Simulation summary

SnCuLaSe$_3$ in Pnma, No. 62 was studied in r2SCAN, where its cell volume per atom equals 25.1 Å³/atom.

Within r2SCAN, Ga$_2$Pd$_4$MgSc in R-3m, No. 166 is found to have a PDOS(E$_F$) of scandium 3d orbitals per eV per atom of Sc of 0.46, a PDOS(E$_F$) of palladium 4d orbitals per eV per atom of Pd of 0.20, a PDOS(E$_F$) of gallium 4s orbitals per eV per atom of Ga of 0.059 and a PDOS(E$_F$) of gallium 4p orbitals per eV per atom of Ga of 0.45.

Within r²SCAN+rVV10 shifted to the HSE06 gap, NbVS4 in Cmm2 is found to have a computed energy difference ΔE (absorption onset minus band gap) of 0.11 eV, an absorption threshold for vertical transitions at α = 10 μm⁻¹ of 1.15 eV, a direct absorption coefficient at 589 nm of 17 per μm and a maximum theoretical PV efficiency for a 0.5-micrometer-thick absorber (direct absorption only) of 28.8 %.

VCrMg$_6$O$_8$ in P4/mmm, No. 123 was studied in r²SCAN+U, where its occupation n_3d per Cr atom equals 4.5, its E$_F$-referenced center of mass of the occupied Cr 3d partial DOS equals -3.40 eV, its occupation n_3d per V atom equals 3.6, its E$_F$-referenced center of mass of the occupied V 3d partial DOS equals -2.97 eV, its occupation n_2p per O atom equals 5.4 and its E$_F$-referenced center of mass of the occupied O 2p partial DOS equals -6.81 eV.